First-principles data

hybrid DFT (HSE06) predicts that Ag3PS4 (No. 8) (no spin) has a formation energy of -0.27 eV/atom.
r2SCAN+rVV10 gives WZ InP a formation energy of -0.35 eV/atom. Experiment gives InP (F-43m) a formation enthalpy of -88.7 kJ/mol (298 K).
DFT (r2SCAN) predicts that Na3Zn2O4 (No. 58) has a formation energy of -1.45 eV/atom.
DFT (r2SCAN) gives Th2C2Se (No. 15) a formation energy of -1.11 eV/atom.